DFT results

RPBE on r2SCAN geometries run on cubic Pt (platinum) (Fm-3m, #225), Zn_Pt at the (111) intrinsic stacking fault (remark: not checked against measurements) finished: E_seg at the site nearest the fault plane, negative for binding = -0.003 eV, segregation energy at the lowest-energy site near the fault (negative = bound) = -0.038 eV
GGA-PBEsol run on gadolinium-doped wurtzite AlN (8.33% of cation sites), (0001) film at +1% biaxial strain, one quasi-random Al44Gd4N48 cell (remark: the same calculation in r2SCAN+rVV10 missed its lab check) finished: piezoelectric coupling coefficient kt^2 = 11.6 %
HSE06 on r2SCAN geometries run on a-InGaZnO (In:Ga:Zn = 2:1:1), O atom (bonded to 2 In and 1 Zn; 3.81 Å from the defect) at an O vacancy holding two H (charge +2; as one H on metal and a hydroxyl; the missing O was bonded to 3 In and 1 Zn; nearest metals Zn at 1.8 Å, In at 2.1 Å, In at 2.4 Å, In at 2.4 Å and Ga at 3.8 Å) (remark: such values missed their lab check; a learned potential made the glass) finished: ¹⁷O quadrupole coupling C_Q (eQV_zz/h) = 4.60 MHz
r2SCAN on HSE06 geometries run on α-quartz SiO2 (P3221), vacancy of Si next to interstitial H, charge +1, spin 1, about C1 symmetry, nucleus: Si with 4 O at 1.58 to 1.69 Å, 3.9 Å from the atom with the most spin (remark: the isotropic part lacks core polarization) finished: isotropic HFCC of ²⁹Si = -0.05 MHz, ²⁹Si dipolar hyperfine coupling T (A∥ = a_iso + 2T) = -0.31 MHz
LAK + Boltzmann transport with a constant mean free path run on tetragonal TiSb2 (titanium diantimonide) (I4/mcm, #140), r2SCAN structure (remark: the same calculation in r2SCAN missed its lab check) finished: ordinary RH (B ∥ a, B → 0, 295 K) = -70.7 ×10⁻¹⁰ m³/C, low-field ordinary Hall coefficient RH at 295 K for B ∥ c = 28.0 ×10⁻¹⁰ m³/C, directional mean of the ordinary Hall coefficient for ωcτ ≪ 1 at 295 K (RH < 0 for electrons) = -37.8 ×10⁻¹⁰ m³/C
ωB97M-V//ωB97X-D3(BJ) run on gas-phase dissociation WOCl4(AsH3)⁺ (in loosely held pieces) → WOCl4 + AsH3⁺ (remark: not checked against measurements; DFT may falsely share the charge between the ion's pieces) finished: energy change on dissociation at 0 K = 0.80 eV
transition-state theory on CCSD(T)//PBE0-D3(BJ) run on the gas-phase reaction GaH2(NHtBu) → GaH2(NH2) + Me2C=CH2 (remark: not checked against measurements) finished: log10 k∞ (s⁻¹) at 200 °C = -20.9, log10 k∞ (s⁻¹) at 300 °C = -14.8, log10 k∞ (s⁻¹) at 400 °C = -10.6
r2SCAN+rVV10 run on HfO2 with the monoclinic P21/c structure and dual cation substitution by Gd (12.5%) and Ta (12.5%), stress-free, one quasi-random Hf24Gd4Ta4O64 cell (remark: not checked against measurements) finished: energy above the polar orthorhombic phase (Pca2_1) = -19.0 meV per formula unit
HISS run on Cl on O's site in amorphous In-Ga-Zn oxide (In:Ga:Zn = 1:3:2), at an O site originally bonded to Ga at 1.84 Å, Ga at 1.85 Å, Zn at 1.99 Å (remark: a learned potential made the glass; not checked against measurements; one site in one model) finished: energy of reaction of ½Cl2 with the oxygen vacancy of charge 0 to give a filled site of charge +1 (Fermi level at the bottom of the conduction band, negative if energetically favourable) = -0.92 eV, energy of reaction of ½Cl2 with the oxygen vacancy of charge +2 to give a filled site of charge +1 (Fermi level at the bottom of the conduction band, negative if energetically favourable) = -2.76 eV
HSE06 (partly with r2SCAN force constants) + T-matrix and Boltzmann transport run on germanium-I, substitutional H dopant, charge -3, H relaxed off the site, like an interstitial beside a vacancy, no free-carrier scattering, 1e20 defects/cm³, 300 K, relaxation-time approximation (remark: the same calculation in r2SCAN missed its lab check on dopants that give free carriers; rough, as its electronic state depends on the k-points; rough, as an atom is too loosely held to be harmonic) finished: phonon frequency at 50% cumulative lattice thermal conductivity = 0.85 THz, Λph at 50% cumulative κph = 890 nm
harmonic transition-state theory on RPBE//rev-vdW-DF2 run on the reaction NH3* + O* → NH2* + OH* on Ru(0001) precovered with 7.9 O per nm², 1.02 nm² cell (remark: a lower minimum lies just before the saddle; no saddle was found on the path) finished: log10 k_fwd (s⁻¹ per site, unit coverages) at 200 °C = 2.6, log10 k_fwd (s⁻¹ per site, unit coverages) at 300 °C = 4.8, log10 k_fwd (s⁻¹ per site, unit coverages) at 400 °C = 6.3
r2SCAN+rVV10 run on HCl/a-HfO2 (coverage 5.0 nm⁻², clean starting surface), 1.20 nm² cell (remark: a rebuilt layer, which a real surface needn't reach; one patch of a glass that a learned potential made) finished: number of back bonds broken in the simulation cell = 5